First-principles data

With PET-OMAD-S (machine-learned potential), we obtain for trigonal Ga2Al4P3As3 (#156) a ΔHf of -0.4 eV per atom.
With r²SCAN+SOC, we obtain for cubic TiPdNiGa (#216) an average DOS within approximately ±0.2 eV of the Fermi level of 0.785 states/eV per atom.
Calculations on hexagonal BaAu2 (#191) with RPA@r²SCAN (remark: doubtful: it includes the strain energy of another functional's geometry) yield a ΔHf of -0.7 eV per atom.
Calculations on TaNb2Ga (P4/mmm) with DFT (PBEsol) yield a θD^el of 363.2 K.
With DFT (r2SCAN), we obtain for orthorhombic NbRu4Al3 (#47) a V/N of 14 Å³/atom.
With DFT (r2SCAN), we obtain for tetragonal HfSn3O8 (#121) a V/N of 11 Å³/atom.
With evGW@r²SCAN, we obtain for cubic TiAuIn (#216) a calculated smallest valence-to-conduction band gap at the same k-point of 1.498 eV.
Calculations on rhombohedral In6NP4As (#146) ((0001) plane strained biaxially by +2%) with GFN1-xTB (tight binding) yield a strain energy of 7.026 meV/atom and an average in-plane stress (σxx + σyy)/2 (tensile > 0) of 2.220 GPa.